Simulation summary

Calculations on the reaction H2(g) + CH3* → H* + CH4(g) (exchange with a surface group; the molecule's H atom bonds to the surface group's C atom, and the rest of the molecule stays on the surface) at a surface In atom on otherwise clean (110)-oriented InP surface (a neighbouring P bears H, 1.47 nm² cell) with r²SCAN+rVV10 yield a d(H–C) at the TS (bond formed) of 1.47 angstrom, a d(H–H) at the TS (bond cleaved) of 0.99 angstrom, a transition-state interatomic distance of the In–C bond broken in the reaction of 2.38 angstrom and a lower limit of the transition-state imaginary frequency of 1089 cm-1.
Calculations on the reaction N-H* + AlMe3 → N-AlMe2* + CH4 (first ligand exchange) on TiN(111), with a full layer of NH in the places of the next N (0.93 nm² cell) with r²SCAN+rVV10 yield a d(H–C) at the TS (bond formed) of 1.51 angstrom, a d(Al–N) at the TS (bond formed) of 1.95 angstrom, a transition-state interatomic distance of the N–H bond broken in the reaction of 1.30 angstrom, a transition-state interatomic distance of the Al–C bond broken in the reaction of 2.17 angstrom and a lower limit of the transition-state imaginary frequency of 1330 cm-1.
With r²SCAN+rVV10, we obtain for the reaction S-H* + InMe3 → S-InMe2* + CH4 (first ligand exchange) on zinc-blende ZnS(110) with 1 ML H₂S relative to surface Zn, 1/3 ML of it dissociated into SH and H (1.22 nm² cell) a d(H–C) at the TS (bond formed) of 1.62 angstrom, a d(In–S) at the TS (bond formed) of 3.67 angstrom, a transition-state interatomic distance of the S–H bond broken in the reaction of 1.54 angstrom, a transition-state interatomic distance of the In–C bond broken in the reaction of 2.33 angstrom and a lower limit of the transition-state imaginary frequency of 645 cm-1.
Calculations on the reaction O-La(C5H5)2* + H2O → O-La(C5H5)(OH)* + CpH (co-reactant's ligand exchange; following O-H* + LaCp3 → O-La(C5H5)2* + CpH; the grafted La is bonded to one O and two OH of the surface) on hydroxylated hexagonal-phase La₂O₃ (0001) (OH coverage = 10.0 nm⁻²) (1.20 nm² cell) with r²SCAN+rVV10 (remark: the reference surface relaxed to a lower form; the surface rearranged as it relaxed) yield a d(H–C) at the TS (bond formed) of 1.31 angstrom, a d(La–O) at the TS (bond formed) of 2.48 angstrom, a transition-state interatomic distance of the O–H bond broken in the reaction of 1.35 angstrom, a TS bond length r(La–C), shortest of 5 bonds broken in the reaction of 3.15 angstrom, a length of the longest of 5 scissile La–C bonds in the TS geometry of 4.19 angstrom and a lower limit of the transition-state imaginary frequency of 815 cm-1.
Calculations on the reaction B-O-H* + InMe3 → B-O-InMe2* + CH4 (next cycle's ligand exchange; following O-H* + BCl3 → O-BCl2* + HCl and then O-BCl2* + H2O → O-BCl(OH)* + HCl and then O-BCl(OH)* + H2O → O-B(OH)2* + HCl; the grafted B is bonded to one O of the surface) on (101)-oriented alpha-cristobalite SiO₂ with a silanol number of 4.9 OH/nm2 (all single silanols) (1.63 nm² cell) with r²SCAN+rVV10 yield a TS bond length of the new H-C bond of 1.41 angstrom, a TS bond length of the new In-O bond of 3.09 angstrom, a saddle-point distance R(O···H) of the bond broken in the reaction of 1.23 angstrom, a saddle-point distance R(In···C) of the bond broken in the reaction of 2.39 angstrom and a lower limit of the transition-state imaginary vibrational frequency of 1077 cm-1.
With r²SCAN+rVV10, we obtain for the reaction O-AlEt2* + H2O → O-AlEt(OH)* + C2H6 (co-reactant's ligand exchange; following O-H* + AlEt3 → O-AlEt2* + C2H6; the grafted Al is bonded to two O of the surface) on hydroxylated monoclinic HfO2(001), with 7.6 bridging OH per nm² (1.06 nm² cell) a TS bond length of the new H-C bond of 1.34 angstrom, a TS bond length of the new Al-O bond of 2.78 angstrom, a saddle-point distance R(O···H) of the bond broken in the reaction of 1.31 angstrom, a saddle-point distance R(Al···C) of the bond broken in the reaction of 2.14 angstrom and a lower limit of the transition-state imaginary vibrational frequency of 919 cm-1.
With r²SCAN+rVV10, we obtain for the reaction H2(g) + CH3* → H* + CH4(g) (exchange with a surface group; the molecule's H atom bonds to the surface group's C atom, and the rest of the molecule stays on the surface) at a surface In atom on otherwise clean (110)-oriented InAs surface (a neighbouring As bears H, 1.57 nm² cell) a d(H–C) at the TS (bond formed) of 1.48 angstrom, a d(H–H) at the TS (bond cleaved) of 0.98 angstrom, a transition-state interatomic distance of the In–C bond broken in the reaction of 2.39 angstrom and a lower limit of the transition-state imaginary frequency of 1079 cm-1.
With r²SCAN+rVV10, we obtain for the reaction O-H* + O-InMe2* → (O)2InMe* + CH4 (later ligand exchange; following O-H* + InMe3 → O-InMe2* + CH4; the grafted In is bonded to one O and one OH of the surface) on OH- and H-passivated Si(100)-2×1 with one of each per dimer, lined up on opposite sides of the dimer row (1.18 nm² cell) a TS bond length of the new H-C bond of 1.43 angstrom, a saddle-point distance R(O···H) of the bond broken in the reaction of 1.23 angstrom, a saddle-point distance R(In···C) of the bond broken in the reaction of 2.36 angstrom and a lower limit of the transition-state imaginary vibrational frequency of 1319 cm-1.